The (11-20) surface of ordered Cd0.25Zn0.75Te (R3m, No. 160) (8.7 Å thick) was studied in PBEsol+D3 (remark: doubtful: it includes the strain energy of another functional's geometry), where its surface energy equals 0.45 J/m². Within DFT-HSE06, the (010) surface of barium metavanadate (C2/m, No. 12) (7.5 Å thick) (remark: doubtful: it includes the strain energy of another functional's geometry) is found to have a surface energy of 0.22 J/m².